Relaxed structures from a DFT study of SiH2(NEt2)2 adsorbed on bare Ti(0001)

They can include metastable forms and reference structures, such as a clean host or a free molecule. Learned potentials proposed many of the starting structures, and made any amorphous part.

A slab (C8H22N2SiTi84, net moment 3.6 μB), relaxed in r2SCAN+rVV10 with the first 42 atoms held:
117
Lattice="13.4159 0 0 -6.7079 11.6185 0 0 0 31" pbc="T T F"
Ti 4.472 0 5
Ti 7.347 0.553 5
Ti 10.222 1.107 5
Ti -0.319 1.66 5
Ti 2.555 2.213 5
Ti 5.43 2.766 5
Ti 8.305 3.32 5
Ti -2.236 3.873 5
Ti 0.639 4.426 5
Ti 3.514 4.979 5
Ti 6.388 5.533 5
Ti 9.263 6.086 5
Ti -1.278 6.639 5
Ti 1.597 7.192 5
Ti 4.472 7.746 5
Ti 7.347 8.299 5
Ti -3.194 8.852 5
Ti -0.319 9.405 5
Ti 2.555 9.959 5
Ti 5.43 10.512 5
Ti -5.111 11.065 5
Ti 8.944 0 7.313
Ti 11.819 0.553 7.313
Ti 1.278 1.107 7.313
Ti 4.152 1.66 7.313
Ti 7.027 2.213 7.313
Ti 9.902 2.766 7.313
Ti -0.639 3.32 7.313
Ti 2.236 3.873 7.313
Ti 5.111 4.426 7.313
Ti 7.986 4.979 7.313
Ti -2.555 5.533 7.313
Ti 0.319 6.086 7.313
Ti 3.194 6.639 7.313
Ti 6.069 7.192 7.313
Ti -4.472 7.746 7.313
Ti -1.597 8.299 7.313
Ti 1.278 8.852 7.313
Ti 4.152 9.405 7.313
Ti 7.027 9.959 7.313
Ti -3.514 10.512 7.313
Ti -0.639 11.065 7.313
Ti 4.516 7.669 9.639
Ti 7.322 0.625 9.665
Ti -2.24 3.913 9.748
Ti 2.468 9.925 9.696
Ti 10.307 1.074 9.759
Ti -0.386 1.609 9.824
Ti 2.52 2.236 9.783
Ti 5.418 2.761 9.76
Ti 8.298 3.302 9.765
Ti 0.653 4.423 9.786
Ti 3.475 4.976 9.779
Ti 6.414 5.521 9.769
Ti 9.265 6.081 9.777
Ti -1.29 6.633 9.761
Ti 1.627 7.28 9.835
Ti 7.324 8.307 9.76
Ti -3.158 8.871 9.785
Ti -0.24 9.37 9.799
Ti 5.451 10.575 9.763
Ti -5.068 11.049 9.76
Ti -2.262 11.606 9.754
Ti 8.899 0.024 11.814
Ti 4.128 9.314 11.796
Ti 9.932 2.741 11.908
Ti 5.113 4.42 11.947
Ti -4.467 7.755 11.947
Ti 7.02 9.98 11.939
Ti -0.599 11.082 11.866
Ti 1.237 1.088 11.951
Ti 4.133 1.655 11.952
Ti 7.019 2.215 11.965
Ti -0.66 3.302 11.954
Ti 2.229 3.884 12.015
Ti 8.013 4.967 11.976
Ti -2.539 5.545 11.992
Ti 0.358 6.128 11.951
Ti 3.258 6.68 11.976
Ti 6.06 7.197 11.964
Ti -1.53 8.313 11.963
Ti -3.503 10.517 12
Ti 11.741 0.458 12.307
Ti 1.358 8.904 12.409
H 4.507 7.823 12.974
H 8.963 0.162 13.743
Si 3.139 10.487 13.865
H 5.913 9.905 14.303
H -0.825 8.853 14.645
N 1.84 9.493 14.687
H 0.438 11.039 14.693
N 4.473 11.344 14.728
H -1.137 2.206 15.006
H 3.207 7.951 15.019
C 5.722 10.645 15.095
H 6.546 11.365 15.056
H 9.929 1.291 15.279
H 1.546 7.499 15.334
C 0.713 10.204 15.344
C 2.275 8.307 15.468
C -0.506 9.33 15.581
C 10.803 0.783 15.695
H -1.336 9.944 15.935
C 11.899 1.803 15.952
H -0.329 8.54 16.312
H 1.046 10.642 16.293
H 5.056 9.065 16.419
C 5.739 9.914 16.428
H -0.675 1.385 16.507
H 11.496 2.635 16.532
H 10.486 0.333 16.645
H 6.744 9.53 16.609
C 2.476 8.571 16.957
H 3.068 9.472 17.126
H 5.476 10.564 17.265
H 3.006 7.731 17.409
H 1.53 8.688 17.486

A slab (C8H22N2SiTi84, net moment 3.3 μB), relaxed in r2SCAN+rVV10 with the first 42 atoms held:
117
Lattice="13.4159 0 0 -6.7079 11.6185 0 0 0 31" pbc="T T F"
Ti 4.472 0 5
Ti 7.347 0.553 5
Ti 10.222 1.107 5
Ti -0.319 1.66 5
Ti 2.555 2.213 5
Ti 5.43 2.766 5
Ti 8.305 3.32 5
Ti -2.236 3.873 5
Ti 0.639 4.426 5
Ti 3.514 4.979 5
Ti 6.388 5.533 5
Ti 9.263 6.086 5
Ti -1.278 6.639 5
Ti 1.597 7.192 5
Ti 4.472 7.746 5
Ti 7.347 8.299 5
Ti -3.194 8.852 5
Ti -0.319 9.405 5
Ti 2.555 9.959 5
Ti 5.43 10.512 5
Ti -5.111 11.065 5
Ti 8.944 0 7.313
Ti 11.819 0.553 7.313
Ti 1.278 1.107 7.313
Ti 4.152 1.66 7.313
Ti 7.027 2.213 7.313
Ti 9.902 2.766 7.313
Ti -0.639 3.32 7.313
Ti 2.236 3.873 7.313
Ti 5.111 4.426 7.313
Ti 7.986 4.979 7.313
Ti -2.555 5.533 7.313
Ti 0.319 6.086 7.313
Ti 3.194 6.639 7.313
Ti 6.069 7.192 7.313
Ti -4.472 7.746 7.313
Ti -1.597 8.299 7.313
Ti 1.278 8.852 7.313
Ti 4.152 9.405 7.313
Ti 7.027 9.959 7.313
Ti -3.514 10.512 7.313
Ti -0.639 11.065 7.313
Ti 10.17 1.111 9.749
Ti 5.409 2.805 9.734
Ti 8.331 3.337 9.743
Ti 1.594 7.183 9.739
Ti 2.604 9.973 9.712
Ti 4.559 0.015 9.783
Ti 7.339 0.452 9.799
Ti -0.308 1.678 9.779
Ti 2.554 2.186 9.773
Ti -2.217 3.852 9.768
Ti 0.635 4.442 9.771
Ti 3.528 4.983 9.768
Ti 6.39 5.535 9.777
Ti 9.258 6.088 9.768
Ti -1.239 6.653 9.77
Ti 4.484 7.755 9.759
Ti 7.362 8.302 9.78
Ti -3.198 8.806 9.752
Ti -0.381 9.465 9.78
Ti 5.442 10.499 9.773
Ti -5.115 11.079 9.771
Ti 11.795 0.561 11.928
Ti 4.181 1.651 11.935
Ti 7.034 2.178 11.857
Ti 2.242 3.871 11.944
Ti -2.545 5.54 11.936
Ti 3.184 6.661 11.941
Ti 1.232 8.9 11.9
Ti -3.479 10.507 11.898
Ti 1.27 1.103 11.994
Ti 9.911 2.762 11.961
Ti -0.621 3.339 11.982
Ti 5.115 4.431 11.982
Ti 7.987 4.975 11.971
Ti 0.339 6.123 12.002
Ti 6.061 7.2 11.964
Ti -4.469 7.741 11.986
Ti -1.557 8.296 11.984
Ti 4.105 9.401 11.985
Ti 7.026 9.958 11.98
Ti 2.264 11.583 12.022
Ti -0.64 11.052 12.35
H 0.06 7.787 13.01
H 8.822 0.162 14.005
Si 1.388 10.39 14.119
H 4.436 1.308 14.428
H 2.582 7.852 14.455
H 7.006 1.47 14.629
N -0.273 11.079 14.584
H -0.984 9.125 14.807
H -2.207 10.358 15.037
C 6.387 0.796 15.232
C -1.167 10.102 15.268
C 4.99 1.373 15.375
C 2.478 8.193 15.498
N 2.078 9.593 15.485
H 4.127 11.453 15.643
H 5.047 2.426 15.654
H 0.523 7.302 15.723
H 3.477 8.102 15.942
H 4.392 0.851 16.123
H 6.853 0.751 16.224
H 1.859 6.248 16.205
C 1.497 7.279 16.217
H 4.659 9.949 16.399
C 3.996 10.808 16.515
C 2.539 10.371 16.635
H 1.906 11.256 16.743
C -0.99 9.978 16.776
H 0.031 9.702 17.03
H -1.655 9.194 17.143
H 1.358 7.577 17.259
H -1.247 10.898 17.302
H 4.31 11.36 17.404
H 2.395 9.784 17.552

A slab (C8H22N2SiTi84, net moment 3.5 μB), relaxed in r2SCAN+rVV10 with the first 42 atoms held:
117
Lattice="13.4159 0 0 -6.7079 11.6185 0 0 0 31" pbc="T T F"
Ti 4.472 0 5
Ti 7.347 0.553 5
Ti 10.222 1.107 5
Ti -0.319 1.66 5
Ti 2.555 2.213 5
Ti 5.43 2.766 5
Ti 8.305 3.32 5
Ti -2.236 3.873 5
Ti 0.639 4.426 5
Ti 3.514 4.979 5
Ti 6.388 5.533 5
Ti 9.263 6.086 5
Ti -1.278 6.639 5
Ti 1.597 7.192 5
Ti 4.472 7.746 5
Ti 7.347 8.299 5
Ti -3.194 8.852 5
Ti -0.319 9.405 5
Ti 2.555 9.959 5
Ti 5.43 10.512 5
Ti -5.111 11.065 5
Ti 8.944 0 7.313
Ti 11.819 0.553 7.313
Ti 1.278 1.107 7.313
Ti 4.152 1.66 7.313
Ti 7.027 2.213 7.313
Ti 9.902 2.766 7.313
Ti -0.639 3.32 7.313
Ti 2.236 3.873 7.313
Ti 5.111 4.426 7.313
Ti 7.986 4.979 7.313
Ti -2.555 5.533 7.313
Ti 0.319 6.086 7.313
Ti 3.194 6.639 7.313
Ti 6.069 7.192 7.313
Ti -4.472 7.746 7.313
Ti -1.597 8.299 7.313
Ti 1.278 8.852 7.313
Ti 4.152 9.405 7.313
Ti 7.027 9.959 7.313
Ti -3.514 10.512 7.313
Ti -0.639 11.065 7.313
Ti 2.526 2.241 9.746
Ti 9.3 6.125 9.748
Ti -1.271 6.608 9.742
Ti 7.337 8.252 9.71
Ti -0.265 9.409 9.732
Ti 5.432 10.524 9.741
Ti 7.323 0.567 9.777
Ti 10.237 1.104 9.772
Ti -0.326 1.622 9.763
Ti 5.443 2.762 9.774
Ti 8.314 3.303 9.782
Ti 11.157 3.868 9.769
Ti 0.649 4.426 9.768
Ti 3.511 4.968 9.778
Ti 6.376 5.536 9.775
Ti 1.607 7.19 9.774
Ti 4.484 7.731 9.764
Ti -3.26 8.916 9.79
Ti 2.562 9.947 9.765
Ti -5.021 11.078 9.784
Ti -2.264 11.539 9.791
Ti 4.127 1.628 11.906
Ti -0.633 3.307 11.936
Ti 8.008 5.003 11.933
Ti -1.624 8.313 11.851
Ti 4.18 9.408 11.943
Ti 7.091 9.973 11.911
Ti -0.668 11.039 11.948
Ti 2.229 11.613 11.945
Ti 11.841 0.522 11.998
Ti 1.258 1.076 11.963
Ti 7.025 2.221 11.996
Ti 9.91 2.745 11.982
Ti 2.239 3.873 11.983
Ti 5.117 4.433 11.977
Ti -2.557 5.53 11.964
Ti 0.323 6.086 11.966
Ti 3.215 6.644 11.965
Ti 6.101 7.245 11.998
Ti 8.919 7.755 12.001
Ti 1.289 8.846 11.973
Ti -3.52 10.514 12.392
H 6.719 11.561 12.996
H -4.28 7.738 13.976
Si -5.131 9.045 14.113
H -0.851 9.881 14.262
N -3.712 10.21 14.591
H 1.592 0.14 14.686
H 3.931 1.221 14.775
H 5.785 9.925 14.806
H 4.939 7.569 15.058
H -2.623 8.5 15.137
C -1.244 10.112 15.267
C -4.299 11.379 15.31
C -2.655 9.559 15.412
H -1.174 11.186 15.419
N 7.351 8.791 15.54
C 3.351 0.903 15.648
C 6.01 9.336 15.703
C 4.925 8.285 15.887
H 3.941 8.761 15.903
H 2.761 1.759 15.983
H -0.579 9.616 15.978
H -4.769 11.012 16.232
H 8.825 7.563 16.338
H 4.045 0.645 16.448
H -2.964 9.608 16.465
H 5.982 10.046 16.543
C 7.825 7.913 16.607
H 7.199 7.011 16.655
H 5.04 7.727 16.818
C 7.868 8.563 17.984
H -4.915 9.452 17.984
H 6.873 8.861 18.319
H 8.266 7.86 18.718

A slab (C8H22N2SiTi84, net moment 3.4 μB), relaxed in r2SCAN+rVV10 with the first 42 atoms held:
117
Lattice="13.4159 0 0 -6.7079 11.6185 0 0 0 31" pbc="T T F"
Ti 4.472 0 5
Ti 7.347 0.553 5
Ti 10.222 1.107 5
Ti -0.319 1.66 5
Ti 2.555 2.213 5
Ti 5.43 2.766 5
Ti 8.305 3.32 5
Ti -2.236 3.873 5
Ti 0.639 4.426 5
Ti 3.514 4.979 5
Ti 6.388 5.533 5
Ti 9.263 6.086 5
Ti -1.278 6.639 5
Ti 1.597 7.192 5
Ti 4.472 7.746 5
Ti 7.347 8.299 5
Ti -3.194 8.852 5
Ti -0.319 9.405 5
Ti 2.555 9.959 5
Ti 5.43 10.512 5
Ti -5.111 11.065 5
Ti 8.944 0 7.313
Ti 11.819 0.553 7.313
Ti 1.278 1.107 7.313
Ti 4.152 1.66 7.313
Ti 7.027 2.213 7.313
Ti 9.902 2.766 7.313
Ti -0.639 3.32 7.313
Ti 2.236 3.873 7.313
Ti 5.111 4.426 7.313
Ti 7.986 4.979 7.313
Ti -2.555 5.533 7.313
Ti 0.319 6.086 7.313
Ti 3.194 6.639 7.313
Ti 6.069 7.192 7.313
Ti -4.472 7.746 7.313
Ti -1.597 8.299 7.313
Ti 1.278 8.852 7.313
Ti 4.152 9.405 7.313
Ti 7.027 9.959 7.313
Ti -3.514 10.512 7.313
Ti -0.639 11.065 7.313
Ti 7.344 0.564 9.738
Ti 7.355 8.27 9.743
Ti 2.551 9.913 9.712
Ti -5.061 11.064 9.734
Ti 10.31 1.133 9.78
Ti -0.344 1.579 9.783
Ti 2.536 2.231 9.772
Ti 5.449 2.765 9.771
Ti 8.303 3.28 9.769
Ti 11.145 3.901 9.752
Ti 0.656 4.425 9.771
Ti 3.528 4.963 9.779
Ti 6.365 5.529 9.769
Ti 9.274 6.092 9.768
Ti -1.277 6.627 9.78
Ti 1.585 7.191 9.773
Ti 4.506 7.79 9.752
Ti -3.186 8.852 9.776
Ti -0.311 9.394 9.759
Ti 5.352 10.572 9.801
Ti -2.235 11.607 9.768
Ti 9.01 0.02 11.898
Ti 1.257 1.086 11.934
Ti 4.149 1.658 11.945
Ti -0.658 3.293 11.898
Ti 7.991 4.97 11.934
Ti 3.216 6.658 11.928
Ti 6.998 9.973 11.858
Ti -0.612 11.067 11.942
Ti 7.051 2.182 12.001
Ti 9.882 2.737 11.984
Ti 2.237 3.883 11.994
Ti 5.12 4.404 11.983
Ti -2.554 5.535 11.986
Ti 0.324 6.09 11.981
Ti 6.066 7.19 11.962
Ti -4.471 7.75 11.971
Ti -1.579 8.304 11.964
Ti 1.302 8.899 11.983
Ti 4.113 9.402 12.025
Ti -3.506 10.508 11.982
Ti 11.808 0.562 12.351
H 8.632 1.591 13.009
H 4.34 9.433 14.013
Si 3.508 10.762 14.119
H 0.839 1.022 14.433
H 0.715 11.036 14.448
N 11.647 0.232 14.585
H 6.386 10.344 14.632
H 10.317 1.83 14.808
H 11.998 2.266 15.04
C 6.115 11.218 15.234
C 11.252 1.496 15.27
C 0.61 0.514 15.381
N 2.465 10.573 15.481
C 1.058 10.945 15.491
H 3.006 7.86 15.636
H 7.997 1.463 15.726
H -5.22 11.552 15.665
H 0.466 10.132 15.929
H 0.458 1.296 16.127
C 7.479 0.634 16.215
H 6.407 0.85 16.202
H 5.839 10.837 16.226
H 1.442 8.176 16.391
C 2.52 8.303 16.509
C 2.894 9.776 16.63
H 3.979 9.864 16.739
C 11.055 1.403 16.777
H 10.305 0.657 17.029
H 10.709 2.371 17.145
H 7.803 0.597 17.258
H 11.979 1.164 17.304
H 2.83 7.748 17.397
H 2.463 10.201 17.547

A slab (C8H22N2SiTi84, net moment 3.6 μB), relaxed in r2SCAN+rVV10 with the first 42 atoms held:
117
Lattice="13.4159 0 0 -6.7079 11.6185 0 0 0 31" pbc="T T F"
Ti 4.472 0 5
Ti 7.347 0.553 5
Ti 10.222 1.107 5
Ti -0.319 1.66 5
Ti 2.555 2.213 5
Ti 5.43 2.766 5
Ti 8.305 3.32 5
Ti -2.236 3.873 5
Ti 0.639 4.426 5
Ti 3.514 4.979 5
Ti 6.388 5.533 5
Ti 9.263 6.086 5
Ti -1.278 6.639 5
Ti 1.597 7.192 5
Ti 4.472 7.746 5
Ti 7.347 8.299 5
Ti -3.194 8.852 5
Ti -0.319 9.405 5
Ti 2.555 9.959 5
Ti 5.43 10.512 5
Ti -5.111 11.065 5
Ti 8.944 0 7.313
Ti 11.819 0.553 7.313
Ti 1.278 1.107 7.313
Ti 4.152 1.66 7.313
Ti 7.027 2.213 7.313
Ti 9.902 2.766 7.313
Ti -0.639 3.32 7.313
Ti 2.236 3.873 7.313
Ti 5.111 4.426 7.313
Ti 7.986 4.979 7.313
Ti -2.555 5.533 7.313
Ti 0.319 6.086 7.313
Ti 3.194 6.639 7.313
Ti 6.069 7.192 7.313
Ti -4.472 7.746 7.313
Ti -1.597 8.299 7.313
Ti 1.278 8.852 7.313
Ti 4.152 9.405 7.313
Ti 7.027 9.959 7.313
Ti -3.514 10.512 7.313
Ti -0.639 11.065 7.313
Ti 8.301 3.301 9.746
Ti -2.211 3.91 9.668
Ti 2.491 9.963 9.729
Ti 4.473 0 9.766
Ti 7.379 0.579 9.756
Ti 10.272 1.027 9.753
Ti -0.399 1.644 9.811
Ti 2.558 2.231 9.77
Ti 5.461 2.754 9.783
Ti 0.646 4.389 9.776
Ti 3.504 4.964 9.784
Ti 6.389 5.537 9.771
Ti 9.267 6.075 9.758
Ti -1.288 6.648 9.773
Ti 1.621 7.195 9.768
Ti 4.486 7.719 9.756
Ti 7.325 8.3 9.77
Ti -3.187 8.85 9.777
Ti -0.331 9.376 9.769
Ti 5.458 10.579 9.77
Ti -5.077 11.051 9.75
Ti 1.248 1.115 11.913
Ti 9.98 2.736 11.889
Ti 7.991 4.957 11.95
Ti 0.327 6.09 11.943
Ti 8.943 7.736 11.95
Ti 4.133 9.435 11.85
Ti 7.025 9.981 11.94
Ti -0.606 11.074 11.926
Ti 8.949 0.025 12.007
Ti 4.156 1.662 11.966
Ti 7.078 2.207 12.014
Ti -0.707 3.338 11.983
Ti 2.223 3.868 12.001
Ti 5.117 4.415 11.962
Ti -2.563 5.488 11.969
Ti 3.201 6.636 11.978
Ti 6.069 7.185 11.981
Ti -1.605 8.296 11.992
Ti 1.274 8.852 11.973
Ti -3.502 10.515 11.982
Ti 11.818 0.554 12.343
H 11.115 3.851 13.01
H 2.359 11.489 13.997
Si 9.825 1.245 14.104
H 8.7 3.816 14.426
H 6.708 10.231 14.436
N 11.461 0.509 14.58
H 4.132 10.133 14.603
H -1.192 2.441 14.816
H -0.008 1.174 15.06
C 4.76 10.787 15.218
C 12.372 1.458 15.278
C 6.141 10.176 15.375
N 9.13 2.057 15.458
C 8.778 3.469 15.47
H 7.023 0.261 15.579
H 6.053 9.123 15.646
H 10.759 4.294 15.72
H 7.777 3.594 15.901
H 6.741 10.678 16.135
C 9.78 4.349 16.203
H 9.455 5.392 16.187
H 4.281 10.837 16.204
H 6.528 1.781 16.325
C 7.16 0.9 16.453
C 8.627 1.291 16.599
H 9.231 0.386 16.714
C 12.175 1.581 16.783
H 11.157 1.882 17.022
H -0.562 2.347 17.164
H 9.894 4.046 17.246
H 6.811 0.36 17.336
H 12.4 0.652 17.31
H 8.774 1.871 17.519

A slab (C8H22N2SiTi84, net moment 3.8 μB), relaxed in r2SCAN+rVV10 with the first 42 atoms held:
117
Lattice="13.4159 0 0 -6.7079 11.6185 0 0 0 31" pbc="T T F"
Ti 4.472 0 5
Ti 7.347 0.553 5
Ti 10.222 1.107 5
Ti -0.319 1.66 5
Ti 2.555 2.213 5
Ti 5.43 2.766 5
Ti 8.305 3.32 5
Ti -2.236 3.873 5
Ti 0.639 4.426 5
Ti 3.514 4.979 5
Ti 6.388 5.533 5
Ti 9.263 6.086 5
Ti -1.278 6.639 5
Ti 1.597 7.192 5
Ti 4.472 7.746 5
Ti 7.347 8.299 5
Ti -3.194 8.852 5
Ti -0.319 9.405 5
Ti 2.555 9.959 5
Ti 5.43 10.512 5
Ti -5.111 11.065 5
Ti 8.944 0 7.313
Ti 11.819 0.553 7.313
Ti 1.278 1.107 7.313
Ti 4.152 1.66 7.313
Ti 7.027 2.213 7.313
Ti 9.902 2.766 7.313
Ti -0.639 3.32 7.313
Ti 2.236 3.873 7.313
Ti 5.111 4.426 7.313
Ti 7.986 4.979 7.313
Ti -2.555 5.533 7.313
Ti 0.319 6.086 7.313
Ti 3.194 6.639 7.313
Ti 6.069 7.192 7.313
Ti -4.472 7.746 7.313
Ti -1.597 8.299 7.313
Ti 1.278 8.852 7.313
Ti 4.152 9.405 7.313
Ti 7.027 9.959 7.313
Ti -3.514 10.512 7.313
Ti -0.639 11.065 7.313
Ti 8.296 3.358 9.741
Ti -0.349 9.414 9.678
Ti 5.464 10.464 9.73
Ti 4.52 0.014 9.779
Ti 7.403 0.492 9.813
Ti 10.162 1.088 9.772
Ti -0.316 1.677 9.762
Ti 2.571 2.209 9.778
Ti 5.417 2.759 9.762
Ti -2.22 3.868 9.761
Ti 0.644 4.42 9.771
Ti 3.504 5.004 9.784
Ti 6.395 5.533 9.765
Ti 9.272 6.089 9.782
Ti -1.263 6.64 9.758
Ti 1.619 7.212 9.756
Ti 4.451 7.744 9.752
Ti 7.377 8.295 9.768
Ti -3.197 8.838 9.768
Ti 2.596 10.032 9.756
Ti -5.111 11.082 9.766
Ti 11.794 0.512 11.878
Ti 7.042 2.188 11.906
Ti 9.884 2.769 11.916
Ti 0.345 6.097 11.95
Ti 6.056 7.207 11.936
Ti 1.272 8.936 11.921
Ti -3.511 10.519 11.944
Ti 1.271 1.113 11.971
Ti 4.162 1.652 11.984
Ti -0.638 3.326 11.975
Ti 2.244 3.875 11.966
Ti 5.112 4.428 11.96
Ti 7.984 4.992 11.985
Ti -2.538 5.539 11.961
Ti 3.176 6.678 12.011
Ti -4.46 7.742 11.989
Ti -1.552 8.313 11.955
Ti 4.138 9.373 11.988
Ti 7.037 9.954 11.964
Ti -0.609 11.005 12.012
Ti 2.228 11.606 12.325
H -0.288 9.354 12.995
H 4.239 9.475 13.991
Si 2.68 9.598 14.121
H 11.407 0.05 14.178
H 6.548 0.363 14.343
N 2.649 11.418 14.542
H 10.556 1.526 14.673
H 0.402 8.238 14.835
C 10.651 0.449 14.873
H 1.636 6.047 14.928
H 0.041 10.423 15.181
C 0.2 11.497 15.265
C 8.352 0.241 15.544
N 2.318 8.642 15.514
H 8.438 1.333 15.624
C 1.029 7.98 15.694
H 0.095 6.043 15.8
C 1.104 6.463 15.792
H 6.285 0.252 16.081
H 4.278 8.773 16.191
C 11.192 0.243 16.282
H 12.19 0.68 16.335
H 3.537 7.223 16.476
C 3.341 8.303 16.498
H 4.568 10.803 16.527
H 1.914 11.44 16.519
H 0.514 8.377 16.581
H 1.611 6.123 16.697
H 10.576 0.728 17.039
C 2.993 8.72 17.922
H 2.809 9.795 17.983
H 2.1 8.206 18.281
H 3.813 8.473 18.599

A slab (C8H22N2SiTi84, net moment 3.7 μB), relaxed in r2SCAN+rVV10 with the first 42 atoms held:
117
Lattice="13.4159 0 0 -6.7079 11.6185 0 0 0 31" pbc="T T F"
Ti 4.472 0 5
Ti 7.347 0.553 5
Ti 10.222 1.107 5
Ti -0.319 1.66 5
Ti 2.555 2.213 5
Ti 5.43 2.766 5
Ti 8.305 3.32 5
Ti -2.236 3.873 5
Ti 0.639 4.426 5
Ti 3.514 4.979 5
Ti 6.388 5.533 5
Ti 9.263 6.086 5
Ti -1.278 6.639 5
Ti 1.597 7.192 5
Ti 4.472 7.746 5
Ti 7.347 8.299 5
Ti -3.194 8.852 5
Ti -0.319 9.405 5
Ti 2.555 9.959 5
Ti 5.43 10.512 5
Ti -5.111 11.065 5
Ti 8.944 0 7.313
Ti 11.819 0.553 7.313
Ti 1.278 1.107 7.313
Ti 4.152 1.66 7.313
Ti 7.027 2.213 7.313
Ti 9.902 2.766 7.313
Ti -0.639 3.32 7.313
Ti 2.236 3.873 7.313
Ti 5.111 4.426 7.313
Ti 7.986 4.979 7.313
Ti -2.555 5.533 7.313
Ti 0.319 6.086 7.313
Ti 3.194 6.639 7.313
Ti 6.069 7.192 7.313
Ti -4.472 7.746 7.313
Ti -1.597 8.299 7.313
Ti 1.278 8.852 7.313
Ti 4.152 9.405 7.313
Ti 7.027 9.959 7.313
Ti -3.514 10.512 7.313
Ti -0.639 11.065 7.313
Ti 7.338 0.535 9.75
Ti 10.218 1.147 9.738
Ti 3.551 4.97 9.72
Ti 1.569 7.149 9.699
Ti 7.401 8.296 9.741
Ti 2.627 9.952 9.746
Ti -0.299 1.658 9.771
Ti 2.561 2.187 9.779
Ti 5.426 2.749 9.777
Ti 8.306 3.308 9.777
Ti 11.176 3.874 9.778
Ti 0.64 4.435 9.768
Ti 6.373 5.517 9.75
Ti 9.274 6.084 9.777
Ti -1.266 6.622 9.775
Ti 4.432 7.823 9.796
Ti -3.17 8.841 9.777
Ti -0.288 9.41 9.759
Ti 5.38 10.447 9.811
Ti -5.141 11.068 9.78
Ti -2.237 11.609 9.775
Ti 11.807 0.556 11.925
Ti 2.25 3.885 11.938
Ti 3.177 6.607 11.917
Ti 6.043 7.221 11.883
Ti 1.412 8.822 11.948
Ti 6.971 9.933 11.948
Ti 2.25 11.607 11.914
Ti 1.273 1.109 11.995
Ti 4.155 1.647 11.983
Ti 7.04 2.196 11.963
Ti 9.907 2.788 11.988
Ti -0.629 3.34 11.966
Ti 5.105 4.419 11.961
Ti 7.98 4.987 11.957
Ti -2.539 5.55 11.979
Ti 0.356 6.12 12
Ti -4.464 7.752 11.981
Ti -1.54 8.303 11.955
Ti -3.53 10.502 11.959
Ti -0.634 11.055 11.965
Ti 4.091 9.413 12.432
H 2.347 10.065 13.041
H 3.558 6.431 13.845
Si 2.644 7.697 14.115
H 5.544 7.461 14.503
H -0.163 7.555 14.508
H 6.493 9.881 14.459
N 3.993 8.857 14.652
H 2.567 10.323 15.102
C 5.242 8.263 15.187
H 4.221 10.859 15.283
C 6.381 9.254 15.356
H 2.562 4.694 15.506
N 1.668 7.32 15.488
C 0.224 7.498 15.539
H 7.32 8.723 15.514
C 3.545 10.018 15.478
H 0.18 9.642 15.787
H -0.239 6.61 15.985
H 5.052 7.778 16.153
H 6.224 9.933 16.195
H 0.985 4.769 16.294
H -1.295 8.825 16.323
C -0.205 8.751 16.289
C 2.039 5.031 16.404
C 2.221 6.534 16.591
H 3.287 6.757 16.687
C 3.443 9.777 16.977
H 2.723 8.993 17.201
H 2.436 4.483 17.262
H 0.168 8.75 17.316
H 4.399 9.514 17.432
H 1.76 6.856 17.535
H 3.098 10.697 17.453
